DFT results

When BiIn2Zr12As (space group #202) is calculated with PET-MAD-S 1.6 (machine-learned potential) (remark: without LO-TO splitting), the highest phonon wavenumber at q = 0 (without LO–TO splitting) is 206 cm-1.

When MgBa2SeO6 (space group #225) is calculated with DFT-PBEsol (remark: without LO-TO splitting), the highest phonon wavenumber at q = 0 (without LO–TO splitting) is 668 cm-1.

When Ti4Zr2NbScAs4 (space group #38) is calculated with MACE-MPA-0 (machine-learned potential) (remark: without LO-TO splitting), the highest phonon wavenumber at q = 0 (without LO–TO splitting) is 292 cm-1.

We ran DFT-PBEsol on AgLi3H4Se4 (space group #3) (remark: without LO-TO splitting) and found that its highest phonon wavenumber at q = 0 (without LO–TO splitting) is 2257 cm-1.